* trigonal Cd3Zn3Se5Te (space group P3m1), Au_Zn center (site 2 of 3), 1 of 12 replaced: DD-r2SCANH (remark: doubtful) net spin magnetic moment per cell 0.000 μ_B, largest local magnetic moment (spin contribution) 0.046 μ_B
* monoclinic SrMoGeO5 (space group C2/c), Vac_Ge^0 center, calculated in a cell of 32 atoms: PBEsol+DMFT largest long-lived d-shell local moment in the paramagnetic state 0.521 μ_B, largest instantaneous d-shell moment m_inst 1.633 μ_B
* tetragonal In2GaN3 (space group P-4m2), Vac_In^0 center (site 2 of 3), calculated in a cell of 48 atoms: PBEsol net spin magnetic moment per cell 2.933 μ_B, largest local magnetic moment (spin contribution) 0.583 μ_B
* tetragonal Be12Nb (space group I4/mmm), Vac_Be^0 center (14-fold site), niobium-rich, 52 atoms/cell: PBEsol ΔEf 1.58 eV